Calculated properties

formula	space group	functional	result
Mg5PdAu6	Immm	DFT-r2SCAN	states at the Fermi level per eV per atom of its element (Pd 4d) 0.27; states at the Fermi level per eV per atom of its element (Au 5d) 0.053
C36H24N6O8S4Zn2	P-1, No. 2	r²SCAN+rVV10	energy above hull 241 meV/atom; cohesive energy 5.21 eV/atom; density 1.72 g/cm³